Computed values

Ga6LaCa2 (space group P6/mmm, no. 191), (10-10) face, 6.4 Å film | HSE06 hybrid DFT (remark: doubtful: it includes the strain energy of another functional's geometry) | surface energy σ 1.11 J/m2
CrGeO4 (space group I41md, no. 109), (110) face, 8.8 Å film | BEEF-vdW (remark: doubtful: it includes the strain energy of another functional's geometry) | surface energy σ 0.95 J/m2
V6Ga2C (space group I4/mmm), (101) surface, 13.2 Å film | SevenNet-l3i5 (machine-learned potential) | surface energy σ 1.98 J/m2
ZnPtSr2 (space group Amm2, no. 38), (010) face, 4.4 Å film | r²SCAN-L (remark: doubtful: it includes the strain energy of another functional's geometry) | surface energy σ 0.55 J/m2
Co3Rh (space group P4/mmm, no. 123), (110) face, 3.6 Å film | PBEsol+SOC | surface energy σ 2.70 J/m2
Al2Co3B2 (space group Cmmm, no. 65), (100) face, 4.4 Å film | r2SCAN meta-GGA (remark: doubtful: it includes the strain energy of another functional's geometry) | surface energy σ 2.75 J/m2
CuAuSrSi2 (space group I-4m2, no. 119), (100) face, 4.2 Å film | WC (remark: doubtful: it includes the strain energy of another functional's geometry) | surface energy σ 1.24 J/m2
Au3Cu3Ga (space group P63/m), (0001) surface, 9.0 Å film | vdW-DF3-opt1 (remark: doubtful: it includes the strain energy of another functional's geometry) | surface energy σ 1.16 J/m2
KRbS (space group Pnma, no. 62), (010) face, 9.9 Å film | GGA-PBEsol | surface energy σ 0.29 J/m2
Sc3Si (space group Pnma), (010) surface, 12.6 Å film | r2SCAN meta-GGA | surface energy σ 1.49 J/m2
Sc2YLaO6 (space group Pmn21, no. 31), (010) face, 11.5 Å film | HSE06 hybrid DFT | surface energy σ 1.21 J/m2
γ′-Co3Ta, (311) face, 6.5 Å film | EAM (force field) | surface energy σ 2.40 J/m2
Al3PdSc3Si2 (space group P-62m, no. 189), (10-10) face, 11.4 Å film | HSE06 hybrid DFT (remark: doubtful: it includes the strain energy of another functional's geometry) | surface energy σ 1.39 J/m2
AlGaPd (space group I4mm, no. 107), (100) face, 10.0 Å film | HSE06 hybrid DFT (remark: doubtful: it includes the strain energy of another functional's geometry) | surface energy σ 1.08 J/m2
Al2ZrSi (space group I4/mmm, no. 139), (100) face, 9.6 Å film | HSE06 hybrid DFT (remark: doubtful: it includes the strain energy of another functional's geometry) | surface energy σ 1.64 J/m2
KLi2AsBr6 (space group R-3), (11-20) surface, 6.7 Å film | r2SCAN meta-GGA (remark: doubtful: it includes the strain energy of another functional's geometry) | surface energy σ 0.12 J/m2
MnP-type IrSi, (110) face, 5.6 Å film | DFT-LDA (remark: doubtful: it includes the strain energy of another functional's geometry) | surface energy σ 2.65 J/m2
Y4SeS2 (space group R-3m, no. 166), (10-11) face, 13.3 Å film | PET-OMat-S (machine-learned potential) | surface energy σ 0.90 J/m2
Nb2CN (space group Imm2), (100) surface, 7.4 Å film | GGA-PBEsol | surface energy σ 3.05 J/m2
monoclinic Cu2SiS3, (010) face, 16.6 Å film | MACE-MPA-0 (machine-learned potential) | surface energy σ 0.42 J/m2
AgCd2AlS4 (space group I-42m), (100) surface, 8.6 Å film | r2SCAN meta-GGA | surface energy σ 0.71 J/m2
PtRhW (space group I4mm, no. 107), (100) face, 6.9 Å film | SevenNet-l3i5 (machine-learned potential) | surface energy σ 2.36 J/m2
Zn3PtCa (space group Cmcm, no. 63), (110) face, 15.4 Å film | GGA-PBEsol | surface energy σ 1.06 J/m2
MgPt3 (space group Pm-3m), (111) surface, 11.3 Å film | HSE06 hybrid DFT (remark: doubtful: it includes the strain energy of another functional's geometry) | surface energy σ 1.61 J/m2